DD-RSH-CAM with spin-orbit coupling run on RbKAgSeCl (Cmc21) finished: calculated Eg = 2.34 eV
hybrid DFT (HSE06) run on ordered NaMgGa0.25Al0.75H6 (P-31c) finished: calculated Eg = 4.08 eV
hybrid DFT (HSE06) run on zinc selenite (Pnma) finished: calculated Eg = 5.18 eV
DFT (r2SCAN) run on AcCo2Al9 (P6/mmm) finished: calculated Eg = 0.00 eV
hybrid DFT (HSE06) run on OsRe2I9 (P21/m) finished: calculated Eg = 1.09 eV
hybrid DFT (HSE06) run on Ca3SbN (P63/mmc) finished: calculated Eg = 1.67 eV
hybrid DFT (HSE06) run on SrCaCdF6 (P4/nmm) finished: calculated Eg = 6.02 eV
hybrid DFT (HSE06) run on Sr6Ti4IrNbV12O48 (P1) finished: calculated Eg = 2.05 eV
hybrid DFT (HSE06) run on α-hexaboron monoxide finished: calculated Eg = 2.80 eV
hybrid DFT (HSE06) run on ordered LiIn0.5Ga0.5TeSe (C2) finished: calculated Eg = 2.58 eV
hybrid DFT (HSE06) run on Sc3SiSe2 (C2/c) finished: calculated Eg = 0.00 eV
B3LYP run on Bi2Si2O7 (P-1), spin-paired calculation finished: calculated Eg = 5.10 eV